Computed values

WMoGeSi3 [#8], +3% uniaxial strain along [100] by PET-OMat-S (machine-learned potential) => atomic volume 14.3 Å³ per atom